First-principles data

| Formula | Symmetry | Method | Calculated band gap [eV] |
|---|---|---|---|
| CuPtSbS2 | Cmc21, No. 36 | DFT-HSE06 | 0.41 |
| C11H11NO4 | P21, No. 4 | DFT-HSE06 | 5.35 |
| K3Sr2UTe6 | C2/m, No. 12 | DFT-HSE06 | 1.51 |
| PdSBr2 | P-1, No. 2 | r2SCAN+rVV10 | 1.27 |
| Mg2WPt9 | P4/mmm | DFT-r2SCAN | 0.00 |
| LiAuI6 | P-1, No. 2 | DFT-HSE06 | 1.42 |
| MgSnI4 | C2/m | DFT-HSE06 | 2.64 |
| YGa2BO6 | C2/c, No. 15 | DFT-HSE06 | 5.37 |
| C6H8Cl2N2Pd | P2/c, No. 13 | DFT-HSE06 | 3.00 |
| C7H6BFO3 | P-1 | DFT-HSE06 | 3.85 |
| Gd2PIBr | P3m1, No. 156 | DFT-HSE06 | 0.00 |
| Sc2(SeO3)2(SeO4) | P21/c, No. 14 | DFT-HSE06 | 5.67 |
| SrEuI4 | P2/m | r2SCAN+rVV10 | 1.17 |
| SrYCuS3 | Pnma, No. 62 | DFT-HSE06 | 2.24 |
| VPd5Ag2 | I4/mmm, No. 139 | DFT-r2SCAN | 0.00 |
| FePd6In | P4/mmm, No. 123 | DFT-r2SCAN | 0.00 |